{"formula": "Ga2AlN3", "sg": "P3m1, no. 156", "case": "-2% axial strain in the [11-20] direction", "xc": "PBEsol", "reciprocal of the direction-averaged inverse hole effective mass [m0]": 0.596, "elastic strain energy [meV/atom]": 4.329, "uniaxial normal stress (compression negative) [GPa]": -6.217}